First-principles data

monoclinic Ni₃AgCu₂O₆ (No. 12) | r2SCAN | formation energy per atom: -0.91 eV atom⁻¹